Calculated properties

ordered SnSb0.5As0.5 in P4/mmm by DFT-PBEsol (remark: doubtful) → θD from elastic constants 231.0 K